{"compound": "rutile SnO2", "space_group": "P42/mnm", "system": "Zn on Sn's site next to Zn on Sn's site, charge -3, spin 1/2, about Cs symmetry, nucleus: Sn with 6 O at 2.00 to 2.08 Å, 4.66 Å from the atom with the most spin", "method": "HSE06 hybrid DFT", "remark": "the isotropic part lacks core polarization", "principal ¹¹⁹Sn hyperfine coupling constant of smallest magnitude [MHz]": 26.4, "principal ¹¹⁹Sn hyperfine coupling constant of intermediate magnitude [MHz]": 26.5, "A(¹¹⁹Sn) principal value (largest in magnitude) [MHz]": 28.1}